{"compound": "InF3(01-12) facet", "system": "reaction In(dmae)2* + F* + Hdmae(g) → In(dmae)3* + HF(g) (dmae = 2-dimethylaminoethoxide) at a top In atom (originally bonded to 6 F), lateral cell area of 1.17 nm²", "method": "ωB97M-V//r2SCAN+rVV10", "remark": "not checked against measurements; crowded by its periodic images", "reaction energy ΔE for taking up the ligand [eV]": 0.26}
{"compound": "(2×1)-reconstructed Si(100) surface with each dimer atom capped by one H", "system": "C atom (in C11H21O2; bonded to 3 H and C; one of 6 alike) of reacted 2,2,6,6-tetramethyl-3,5-heptanedione (enol) (turned into C11H21O2 (with H from the slab, on Si)), at a coverage of 0.42/nm²", "method": "r2SCAN ΔSCF on r2SCAN+rVV10 geometries", "remark": "not checked against measurements; other products may be lower", "core-level C 1s binding-energy shift (relative to C bonded to 3 H and C in gaseous Hthd, a mean over 6 such atoms) [eV]": -0.95, "initial-state part of the C 1s shift (relative to C bonded to 3 H and C in gaseous Hthd, a mean over 6 such atoms) [eV]": -0.14, "final-state (screening) part of the C 1s shift (relative to C bonded to 3 H and C in gaseous Hthd, a mean over 6 such atoms) [eV]": -0.81}
{"compound": "binding of C2H6O2 to [Ce(H2O)8]³⁺ in water to give [Ce(C2H6O2)(H2O)6]³⁺ and 2 H2O", "system": "ligand, in any protonation state: ethylene glycol", "method": "ωB97M-V/C-PCM//B3LYP-D4 with no outer waters", "remark": "the same calculation in ωB97M-V/SMD missed its lab check", "lg K for complex formation at 25 °C": -1.1}
{"compound": "gas-phase dissociative ionization e⁻ + SbH2(NHtBu) → SbH(NHtBu)⁺ + H + 2 e⁻", "method": "r2SCAN-D4//ωB97X-D3(BJ)", "remark": "not checked against measurements", "thermodynamic threshold energy at 0 K [eV]": 9.26}
{"compound": "Ni-decorated Σ17 [001](530) symmetric tilt GB of bcc-Mo", "system": "replacing Mo, 1.15 solute atoms per nm²", "method": "r2SCAN + Landauer transport", "remark": "this method missed its lab check on pure metals' clean boundaries; may not be converged", "solute contribution to the specific grain boundary resistance [fΩ m²]": -0.067, "area-specific resistance [fΩ m²]": 0.793, "mean reflection coefficient for electrons [%]": 48.7, "Landauer conductance per unit area [×10¹⁵ S/m²]": 0.6140}
{"compound": "single Cu adatom on hydroxylated monoclinic HfO2(-111), with 2.3 terminal OH and 2.3 bridging OH per nm²", "system": "unreacted with the surface", "method": "PBEsol", "remark": "the same calculation in r2SCAN+rVV10 missed its lab check", "binding energy relative to the free atom (positive = bound) [eV]": 1.36}
{"compound": "amorphous oxide with a metal composition of In:Ga:Zn = 1:3:6", "system": "O atom (neighbours Ga at 1.85 Å (which has 3 O), Zn at 2.02 Å (6 O), Zn at 2.17 Å (4 O), In at 2.25 Å (5 O); 2.42 Å from the defect) at an O vacancy with one H 2.8 Å away (charge 0; as H on metal; the missing O was bonded to 2 In, 1 Ga and 1 Zn; the metals nearest to the vacant site are In at 1.2 Å, Zn at 1.9 Å, Ga at 2.5 Å, In at 3.2 Å and Zn at 3.4 Å)", "method": "r²SCAN", "remark": "a learned potential made the glass; it may ionize in a larger cell; this form is never the stable one in HSE06", "s-orbital spin population in the atom's PAW sphere [electrons]": 0.005, "p-projected spin density integrated over the atomic PAW sphere [electrons]": 0.035}
{"compound": "amorphous oxide with a metal composition of In:Ga:Zn = 4:1:1", "system": "In atom (bonded to 6 O; to 7 O without the defect; 2.30 Å from the defect) at an O vacancy (charge +2; the missing O was bonded to 2 In and 1 Ga; nearest metals Ga at 2.2 Å, In at 2.3 Å, In at 2.4 Å, Zn at 3.0 Å and In at 3.0 Å)", "method": "HSE06 on r2SCAN geometries", "remark": "such values missed their lab check, which had only other elements; a learned potential made the glass; includes a lasting rearrangement of the glass", "¹¹⁵In NMR quadrupolar coupling parameter C_Q [MHz]": -137}